Calculated properties

Compound & Space group & Method & Mean atomic volume [Å3/atom] \\
\hline
PbGe2O6 & Pbcn & r²SCAN & 10.5 \\